Calculated properties

r²SCAN predicts that Fe6HgO8 in Fm-3m has a total magnetic moment per atom of 1.5 μ_B/atom. PBEsol gives ordered Ga0.5Al0.5P in R3m, #160 (remark: without LO-TO splitting) a top zone-centre optical mode of 457 cm^-1. rigid-ion Morse (force field) gives cuprite cuprous oxide (+2.4% (111) biaxial strain) (remark: without LO-TO splitting) a top zone-centre optical mode of 675 cm^-1. As measured, unstrained Cu2O (Pn-3m) has a highest zone-centre phonon of 79 meV, or 637 cm⁻¹ (Γ4- (Γ15-) mode). PBE0@PBE predicts that a nanosheet of ordered WSe1.5Te0.5 (uniaxially strained in-plane by +0.75%, normal to a shortest lattice vector) (remark: doubtful) has an EA of 3.2 eV.